First-principles data

PBEsol gives Cl5 F1 Fr2 Ga1 Na1 [I4mm] a speed of sound (shear waves, polycrystal) of 1.592 km s⁻¹ and a Debye temperature from elastic constants of 177.9 K.